First-principles data

crystal & space group & case & functional & volume per atom [A^3/atom] \\
\hline
rhombohedral Br$_6$Li$_2$Mo & R$\bar{3}$ & - & r2SCAN+rVV10 & 25 \\
Ti2PdSb3 & P-4m2 & - & r²SCAN & 20 \\
orthorhombic Pt$_5$Ta & Cmmm & - & EAM (force field) & 16 \\
orthorhombic AsNb$_8$P$_7$ & Cmm2 & pressure: 3 GPa & HSE & 16 \\